Computed values

Crystal, Symmetry, System, expt., Theory, Remark, Result
N3Nb2Ti, P-6m2, "(11-20) face, 7.3 Å film", -, HSE06 hybrid DFT, doubtful: it includes the strain energy of another functional's geometry, surface energy 2.90 J/m2
Hf4AlC2Te, P-6m2, -, -, revTPSS, -, density of states within about 0.4 eV of the Fermi level 0.269 states/eV per atom
HgIn2S4, I4_1/amd, "neutral In vacancy, 28-atom cell", "undoped HgIn2S4 (spinel, Fd-3m): band gap = 2.0 eV (300 K, direct, optical)", DD-r²SCANH, -, calculated widest gap near the Fermi level 0.442 eV; calculated gap between filled and empty levels 0.000 eV; net spin moment of the cell 3 μB; largest spin moment on one atom 0.450 μB
AuBaGe2, Cmcm, "(0 0 1) face, 4.5 Å film", -, r2SCAN meta-GGA, -, surface energy 0.70 J/m2